{"formula": "monoclinic YNbO4", "sg": "P21/c, monoclinic", "xc": "DFT-PBE", "mean distance from Nb to its 6 nearest neighbours [Å]": 2.013}
{"formula": "orthorhombic Hf4ZrNbC2N4", "sg": "Amm2, orthorhombic", "xc": "DFT-PBEsol", "mean distance from Nb to its 6 nearest neighbours [Å]": 2.261}